Simulation summary

According to GGA-PBE, the (11-20) surface of Ti2C (R-3m) (4.6 Å film) has a density of states within about 0.2 eV of the Fermi level of 1.223 states/eV per atom.